Computed values

We ran DFT-HSE06 on the (101) Ti4NiGe3 surface (I4/mcm) (11.0 Å thick film) and found that its net spin moment is 0.5 μ_B/atom.
When Si substituting for Sb in LaNiSb (P63/mmc) (1 in 8) is calculated with PBEsol+DMFT, the largest long-lived d-shell local moment in the paramagnetic state is 0.073 μB and the max. d-shell μ_inst is 0.985 μB.
When the (100) ZrNi2In5 surface (I4/mmm) (4.3 Å thick film) is calculated with DFT-HSE06, the DOS near E_F (about ±0.2 eV) is 0.645 states/eV per atom.
We ran DFT-PBEsol on Hf2NiAsP (P6_3/mmc) and found that its bulk elastic modulus is 169 GPa.